Simulation summary

When the abstraction SiH2(CH3)2(g) + OH(g) → SiH2(CH2)(CH3)(g) + H2O(g) is calculated with ωB97M-V//ωB97X-D3(BJ), the Eckart tunnelling factor κ at 100 °C for the highest TS is 1.4, the Eckart tunnelling factor κ at 200 °C for the highest TS is 1.2, the Eckart tunnelling factor κ at 300 °C for the highest TS is 1.2 and the Eckart tunnelling factor κ at 400 °C for the highest TS is 1.1.